Calculated properties

## NaAl(CO3)(OH)2 (Imma)
HSE06 results
computed bandgap energy: 6.96 eV

## cubic germanium monohydride (I2_13)
HSE06 results
computed bandgap energy: 3.42 eV

## tetragonal RbTlAu2S4 (P4/mnc)
HSE06 results
computed bandgap energy: 1.61 eV

## orthorhombic Rb2CoSe2 (Ibam)
r2SCAN results
computed bandgap energy: 1.60 eV

## tetragonal rubidium ozonide (I4/mcm)
r2SCAN results
computed bandgap energy: 1.71 eV

## rhombohedral Cs2Hg(SeO3)2 (R-3m)
HSE06 results
computed bandgap energy: 3.63 eV

## monoclinic CeTa2O6 (C2/m)
PBE results
computed bandgap energy: 0.00 eV

## tetragonal NaCuTe (P4/nmm)
r2SCAN+rVV10 results
computed bandgap energy: 1.25 eV

## trigonal potassium chromate(VI) (P-3m1)
HSE06 results
computed bandgap energy: 4.57 eV

## trigonal La2CBr2 (P-3m1)
rev-vdW-DF2 results
computed bandgap energy: 0.34 eV

## cubic RuSn (P2_13)
HSE06 results
computed bandgap energy: 0.41 eV

## monoclinic Ba3Nb2O8 (C2/c)
HSE06 results
computed bandgap energy: 6.21 eV